Computed values

r²SCAN+rVV10 predicts that AlMe2(OiPr) adsorbed on Ge(100)-(2×1), with one H on each dimer atom (coverage 0.78 per nm², intact) (remark: not checked against measurements; counts from the monomer, though the vapour can be largely dimers; at best metastable, as a reacted form is lower in r2SCAN+rVV10) has an energy of adsorption, negative when adsorption is favorable of -0.62 eV.
DFT (PBEsol) predicts that diffusion of Ga-site Ge via Ga vacancies in GaN (path: the lowest for long-range travel within one plane, charge -2) (remark: a rival form or path lies close; not checked against measurements) has an activation volume for migration (positive when the barrier increases with pressure) of -3.9 Å³, a slope of migration energy vs. tensile biaxial strain in the (001) plane of 77 meV/%, a minimum strain derivative of the migration barrier over orientations, uniaxial stress along [100] (tensile strain positive) of -24 meV/% and a largest (most positive) strain coefficient of the migration energy among orientations, under uniaxial tension along [100] of 126 meV/%.
rev-vdW-DF2//r²SCAN+rVV10 gives the reaction HfCp(NMe2)3 → C11H22HfN3* + H* (by C-H scission; HfCp(NMe2)3 = (cyclopentadienyl)tris(dimethylamido)hafnium) at a full inhibitor layer of butanethiol (bound by BuSH → C4H9* + S* + ½ H2; 2.7 per nm²) on pristine W(110) (1.48 nm² cell) (remark: not checked against measurements; the inhibitors move aside, over an unknown barrier) a ΔE_r for forming the adsorbed products from the non-interacting reactants of -0.18 eV.
r2SCAN meta-GGA gives an O atom (bonded to 2 In and 2 Ga; to 1 In and 2 Ga without the defect; 2.62 Å from the defect) at interstitial H (charge -1; as a hydroxyl; nearest metals In at 2.4 Å, Ga at 2.5 Å, In at 2.5 Å, In at 2.7 Å and Ga at 3.0 Å) in amorphous In-Ga-O with In:Ga = 1:1 (remark: not checked against measurements; a learned potential made the glass; metals trap two of the electrons, and in HSE06 such forms are almost never as stable as charge +1; includes a lasting rearrangement of the glass; without the cell's charged background, about 0.2 eV higher per unit of positive charge; with the core hole its sign may differ) an initial-state O 1s binding energy relative to the average for oxygen in the defect-free film of -0.28 eV and an initial-state chemical shift of the O 1s XPS binding energy from the same atom's defect-free value of -0.14 eV.